Simulation summary

DFT (r2SCAN) predicts that Co1 Na2 O3 (space group Cmme) has a net magnetization of 0.00 μB/atom.